Calculated properties

MnFe$_{3}$PtNi$_{3}$ intermetallic (Imm2), +1% equibiaxial strain in (001) by r2SCAN -> electronic density of states near the Fermi level (within about 0.2 eV) 0.601 states/eV per atom, spin polarization near the Fermi level -53.23 %, maximum site-projected spin moment 3.722 Bohr magnetons, elastic strain energy 1.625 meV/atom, average in-plane normal stress (+ tensile, − compressive) 1.902 GPa
Pd4Zn3Al (I4/mmm) by HSE06 -> electronic density of states near the Fermi level (within about 0.2 eV) 0.281 states/eV per atom
Ni$_{3}$AgCuGa$_{3}$ intermetallic (Pmm2) by TASK -> electronic density of states near the Fermi level (within about 0.2 eV) 0.442 states/eV per atom
Sc$_{3}$CoGa$_{3}$Ge$_{2}$ (scandium cobalt gallium germanide) (P$\bar{6}$2m), uniaxial [1$\bar{1}$00] strain of +1.5%, laterally clamped by MS-B86bl -> electronic density of states near the Fermi level (within about 0.2 eV) 0.303 states/eV per atom
Hf2Zr2CN3 (R-3m) by rev-vdW-DF2 -> electronic density of states near the Fermi level (within about 0.2 eV) 0.298 states/eV per atom
Mn$_{2}$MoS$_{4}$Se$_{2}$ (P3m1) by rev-vdW-DF2 -> electronic density of states near the Fermi level (within about 0.2 eV) 0.438 states/eV per atom, spin polarization near the Fermi level 70.68 %, maximum site-projected spin moment 1.251 Bohr magnetons
AlCo intermetallic (Pnma) by PBEsol -> electronic density of states near the Fermi level (within about 0.2 eV) 0.896 states/eV per atom, Hill shear modulus 49.12 GPa, VRH Young's modulus 134.8 GPa, ν$_{VRH}$ 0.373, longitudinal sound speed in the polycrystalline material 6.296 km s⁻¹, v$_{t}$ (polycrystal) 2.836 km s⁻¹ [experiment: AlCo (B2, Pm-3m): Young's modulus 294 GPa]
Nb$_{4}$Mo$_{3}$Ru intermetallic (Pmmm), +2% (001) biaxial strain, out-of-plane dimension fixed by r²SCAN-L -> electronic density of states near the Fermi level (within about 0.2 eV) 0.624 states/eV per atom
RuO$_{2}$ (ruthenium oxide) (P4$_{2}$/mnm) by MS-B86bl -> electronic density of states near the Fermi level (within about 0.2 eV) 0.492 states/eV per atom
F$_{6}$NO$_{2}$Pt (Cmmm), uniaxial [010] strain of +1.6%, laterally clamped by r²SCAN+D3(BJ) -> electronic density of states near the Fermi level (within about 0.2 eV) 0.550 states/eV per atom, spin polarization near the Fermi level -94.41 %, maximum site-projected spin moment 0.481 Bohr magnetons, elastic strain energy -0.095 meV/atom, longitudinal stress in uniaxial tension (+) or compression (−) 0.831 GPa
Mo$_{3}$Sb (molybdenum antimonide) (Pm$\bar{3}$n), +3% equibiaxial strain in (001) by LDA -> electronic density of states near the Fermi level (within about 0.2 eV) 0.772 states/eV per atom
CaPtSe$_{3}$ (calcium platinum selenide) (P6$_{3}$/mmc) by vdW-DF-C09 -> electronic density of states near the Fermi level (within about 0.2 eV) 0.157 states/eV per atom